{"compound": "gas-phase dissociative ionization e⁻ + AsMe2(NiPr2) → AsMe2⁺ + NiPr2 + 2 e⁻", "method": "B2GP-PLYP-D3(BJ)//ωB97X-D3(BJ)", "remark": "not checked against measurements", "thermodynamic energy threshold E_thr at 0 K [eV]": 10.21}
{"compound": "reactant complex of the gas-phase reaction MoCp2 + SiH(OSiH3)3 → MoH(Si(OSiH3)3)Cp2", "system": "triplet; second reactant: a molecular model of a hydride; surface modeled: silica", "method": "PW6B95-D3(BJ)//ωB97X-D3(BJ)", "remark": "not checked against measurements", "H_rel (298 K, separated reactants as zero) [kJ mol⁻¹]": -27.5}
{"compound": "MgO", "space_group": "Fm-3m", "system": "Cd on Mg's site, charge 0, atom: Mg with 6 O at 2.01 to 2.11 Å, 4.2 Å from the defect", "method": "r²SCAN ΔSCF", "remark": "such values missed their lab check, which had only other elements; the frozen core may make Mg's shifts 10 to 20% too large", "change in magnesium 2p binding energy from its perfect-crystal value [eV]": -0.17, "initial-state component of the magnesium 2p XPS chemical shift, referenced to the defect-free host [eV]": -0.14, "final-state contribution to the Mg 2p core-level shift relative to the perfect crystal [eV]": -0.03}
{"compound": "the second transition state in the aqueous oxidation of the Si-Si bond of SiH(SiH3)(OH)-SiH3 (a cluster model of silicon) by H2SO5", "system": "3 further explicit waters, etchant at 1 mol/L, its parts already together, multistep oxidation; at this point: 2 Si-O bonds form, Si-Si breaks, O-O breaks and H transfer", "method": "B3LYP-D4/C-PCM", "Si–Si(leaving group) distance [Å]": 2.448, "imaginary frequency magnitude [cm-1]": 503, "forming Si–O bond distance [Å]": 2.866, "angle between the forming bond and the leaving-group bond [deg]": 105}
{"compound": "amorphous 3:1:1 indium-gallium-zinc oxide", "system": "O atom (bonded to 4 In at 2.12 to 2.31 Å), defect-free quenched configuration #7", "method": "HSE06 on r²SCAN geometries", "remark": "such values missed their lab check; a learned potential made the glass", "¹⁷O quadrupole coupling constant (C_Q) [MHz]": 3.18}
{"compound": "Ir(111), with a quarter layer of O in fcc hollows (2×2)", "system": "band of the Ru-C stretch of CH bonded to two C and Ru (mixed with the skeletal bend at CH bonded to two C and Ru; one mode per cell) at the reacting site after the step RuCp2 → Ru(C5H5)* + C5H5*, 1.0 nm² cell", "method": "PBEsol", "remark": "not checked against measurements; the product may have lower forms", "per-cell infrared absorption intensity for light polarized normal to the surface [km/mol]": 0.0}
{"compound": "O-enriched TiN(001)/monoclinic ZrO2(010)/TiN(001) heterostructure (O excess of 5.5 nm⁻²)", "system": "Ti atom (bonded to 5 N at 1.96 to 2.16 Å and 1 O at 2.16 Å; bonded to the added O; 2.2 Å into the electrode from the electrode's other outer plane) at O on N's site (4.3 Å into the electrode from the electrode's outer plane) in a stack", "method": "LAK ΔSCF on r²SCAN geometries", "remark": "atoms' shifts narrowly missed their lab check; one small model of the interface", "Ti 2p3/2 core-electron binding energy (CEBE) from the Fermi level, with one-line calibration to experiment [eV]": 455.23, "Ti 2p binding energy shift with respect to the average peak position within the electrode without the defect [eV]": 0.32}
{"compound": "C2H6(ads) → 2 CH3(ads) on Mo5Si3(110) with Si termination", "method": "harmonic transition-state theory on RPBE//rev-vdW-DF2", "log10 of the reverse rate constant in s⁻¹ at 300 °C, per site at unit coverages": -4.8, "log10 of the probability of reaction per surface impingement from the gas at 300 °C": -23.5}
{"compound": "Cu", "space_group": "Fm-3m", "system": "Zn-F pair (Zn on Cu's site and F on Cu's site), separated by 2.64 Å, their lattice sites by 2.53 Å, 2 host atoms adjacent to both, 108-site supercell", "method": "r2SCAN", "remark": "this method missed its lab check on indium's pairs in Cu and Ag", "E_bind (> 0 attractive, < 0 repulsive) [eV]": 0.086}
{"compound": "organosilicate glass (SiCOH) with CH2 as a quarter of its bridges (modelled as Si32C16O48H32)", "system": "reaction Si-O + H2S → Si-SH + H-O of one molecule with one Si-O bond, at one 1.63 Å bond picked as typical, with the attacked Si bonded to 4 O, and the leaving O to 2 Si at an angle of 144° to the bond, at the transition state", "method": "r²SCAN+rVV10", "remark": "the glass is a bond-switching model", "QTAIM charge of the attacked Si center [e]": 3.15, "Bader charge q(O) of the leaving atom [e]": -1.48, "Bader charge on the S atom of the molecule [e]": -0.60, "Bader charge on the transferred H atom [e]": 0.64}
{"compound": "a single Ni adatom on Al(111) under 1.5% of biaxial tension", "method": "transition-state theory on PBEsol with r²SCAN+rVV10's prefactor", "remark": "not checked against measurements", "k_hop per path along the easiest direction (T = 25 °C) [s⁻¹]": 2.4e+10, "k_hop per path along the easiest direction (T = 100 °C) [s⁻¹]": 6.4e+10}
{"compound": "N on O's site near the interface of amorphous HfO2 on amorphous InGaZn4O7", "system": "6.5 Å into the amorphous InGaZn4O7 from interface 2, at a site bonded to 1 Ga + 1 In + 2 Zn", "method": "HISS", "remark": "one site in one model; the glass itself may hold the carrier; includes a wider rearrangement of the stack; not converged with the cell's size; an unsure charge correction; the same calculation in HSE06 missed its lab check", "thermodynamic transition level ε(+5/-1) relative to the valence band maximum of amorphous InGaZn4O7 [eV]": 2.44}
{"compound": "Si0.5Ge0.5(100)-(2×1), with one F on each dimer atom", "system": "etch step H(g) → H (on the site's neighbour Ge), with the surface's Ge-Ge parted (the first reaction of H• near the Si-Ge back bond of (*Ge)(*GeF)(*Si)SiF), near the site: one Ge that starts bonded to Si at 2.39, Ge at 2.44, Ge at 2.44 and Ge at 2.45 Å, 1.22 nm² cell", "method": "r²SCAN+rVV10", "remark": "its k-points omit Γ, so the gap may be too wide; one random arrangement of the alloy", "vacuum-referenced highest occupied eigenvalue of the slab prior to the step [eV]": -7.05, "slab LUMO energy vs. vacuum before the reaction step [eV]": -5.64}
{"compound": "β-Si3N4(0001) with 6.0 OH and 6.0 NH per nm²", "system": "C atom (in C16H40N4Ta, which has no bond to the surface; bonded to N and 3 C) of reacted Ta(NtBu)(NEt2)3 (turned into C16H40N4Ta (with H from the slab, with no bond to the surface)), coverage 0.67 per nm²", "method": "r²SCAN+rVV10", "remark": "the surface is metastable, as it has a lower form; other products may be lower", "C-N bond distance [Å]": 1.44, "bonded C–C distance [Å]": 1.53, "height relative to the topmost heavy atom of the surface before adsorption [Å]": 6.5}
{"compound": "aqueous cleavage of the Si-H bond of Si-H on the dimer of a nine-atom cage cut from Si(100) and capped with H (a cluster model of silicon) by HF2⁻ with NH4⁺", "system": "3 more waters included explicitly, 1 mol dm⁻³ etchant with its components already associated, proceeds associatively", "method": "LC-ωPBE-D3(BJ)/SMD//B3LYP-D4", "remark": "this method missed its lab check", "reactant-complex free energy at 25 °C, referenced to the free reactants [kJ mol⁻¹]": 24.6, "Gibbs free energy of the intermediate (adduct) relative to the separated reactants at 25 °C [kJ mol⁻¹]": 69.5, "ΔG_TS2 (Si-H breaking + H transfer, T = 25 °C, relative to the free reactants) [kJ mol⁻¹]": 125.9, "Gibbs free energy of the product complex relative to the separated reactants at 25 °C [kJ mol⁻¹]": -0.6}
{"compound": "(0001)-oriented hexagonal La2O3 with a hydroxylated surface carrying 10.0 OH sites per nm²", "system": "Hf atom (in C7H11HfN; bonded to N and 5 C, and to 2 O of the surface) of the adsorbed product of the step O-H* + O-Hf(C5H5)(NMe2)2* → (O)2Hf(C5H5)(NMe2)* + HNMe2 (earlier: HfCp(NMe2)3 binds at O-H and loses NMe2 as HNMe2), surface coverage 0.83 nm⁻²", "method": "r²SCAN on r²SCAN+rVV10 geometries", "remark": "one of several forms of this termination; the surface is metastable, as it has a lower form; the product may have lower forms; a little less sure, as it converged slowly", "Hf Bader charge (core-hole state, incl. hole charge) [e]": 2.36, "adsorbate's uptake of Bader electrons in response to core ionisation (overstates the charge transfer)": 0.48}